Calculations on the first intermediate in the aqueous cleavage of the Si-H bond of SiF3-H by OH⁻ with N(CH3)4⁺ (3 further explicit waters, etchant at 1 mol/L, its parts already together, associative path; at this point: adduct) with B3LYP-D4/C-PCM yield a Si-H distance (bond to the leaving group) of 1.480 Å, a Si-O distance (new bond) of 1.667 Å and an angle between the new bond and the bond to the leaving group of 124 degrees.

With ωB97X-D3(BJ), we obtain for the transition state of the gas-phase ligand exchange SiH3N(CH3)2 + Ga(CH3)3 → SiH2(CH3)(N(CH3)2) + GaH(CH3)2 (singlet path) a Si-H distance (breaking bond) of 1.65 Å, a Si-H Mayer bond order (breaking bond) of 0.46, a Ga-C distance (breaking bond) of 2.12 Å, a Ga-C Mayer bond order (breaking bond) of 0.61, a Si-C distance (forming bond) of 2.32 Å and a Si-C Mayer bond order (forming bond) of 0.49.

With ωB97X-D3(BJ), we obtain for the abstraction reaction SiH3N(CH3)2 + F → SiH2N(CH3)2 + HF in the gas phase a Si-H distance (reacting bond in the first reactant) of 1.49 Å, a Si-H Mayer bond order (reacting bond in the first reactant) of 0.95 and a Hirshfeld charge on the Si in the first reactant of 0.34 e.

Calculations on the gas-phase oxidative addition Rh(MeCp) + SiH4 → RhH(MeCp)(SiH3) with ωB97X-D3(BJ) (remark: a species has a lower isomer) yield a Si-H distance (broken bond, in the product) of 2.24 Å, a Si-H Mayer bond order (broken bond, in the product) of 0.17, a Rh-Si distance (new bond in the product) of 2.30 Å, a Rh-Si Mayer bond order (new bond in the product) of 0.92, a Rh-H distance (new bond in the product) of 1.57 Å and a Rh-H Mayer bond order (new bond in the product) of 0.77.

With B3LYP-D4/C-PCM, we obtain for the transition state in the aqueous oxidation of the Si-H bond of Si(CH3)3-H (a cluster model of hydrogen-rich SiC or SiCO) by H2O2 (3 further explicit waters, etchant at 1 mol/L, one-step oxidation; at this point: Si-O forms, H-O forms, Si-H breaks, O-O breaks and 4 H transfers) a Si-H distance (bond to the leaving group) of 1.611 Å, a magnitude of the imaginary frequency of 831 cm-1, a Si-O distance (forming bond) of 2.923 Å and an angle between the forming bond and the bond to the leaving group of 9 degrees.

With B3LYP-D4/C-PCM, we obtain for the second transition state in the aqueous cleavage of the Si-H bond of Si(CH3)3-H (a cluster model of hydrogen-rich SiC or SiCO) by F⁻ (3 further explicit waters, etchant at 1 mol/L, associative path; at this point: Si-H breaks) a Si-H distance (bond to the leaving group) of 2.451 Å and a magnitude of the imaginary frequency of 225 cm-1.

Calculations on the first transition state in the aqueous cleavage of the Si-H bond of Si-H on the dimer of a nine-atom cage cut from Si(100) and capped with H (a cluster model of silicon) by NH2O⁻ (3 further explicit waters, etchant at 1 mol/L, associative path; at this point: Si-O forms) with B3LYP-D4/C-PCM yield a Si-H distance (bond to the leaving group) of 1.487 Å, a magnitude of the imaginary frequency of 60 cm-1, a Si-O distance (forming bond) of 2.483 Å and an angle between the forming bond and the bond to the leaving group of 78 degrees.

With B3LYP-D4/C-PCM, we obtain for the third transition state in the aqueous cleavage of the Si-H bond of SiH-H on an edge of a ten-atom cage cut from silicon and capped with H, as on a (100) face (a cluster model of silicon) by OH⁻ with N(CH3)4⁺ (3 further explicit waters, etchant at 1 mol/L, its parts already together, associative path; at this point: H transfer) a Si-H distance (bond to the leaving group) of 3.375 Å and a magnitude of the imaginary frequency of 858 cm-1.